Computed values

Within PBEsol, D022 NbGa3 (-0.8% uniaxial strain along [001]) (remark: without LO-TO splitting) is found to have an ω_max(Γ) of 249 1/cm. Sn4S5 (I4/m) was studied in MACE-MPA-0 (machine-learned potential) (remark: without LO-TO splitting), where its ω_max(Γ) equals 185 1/cm.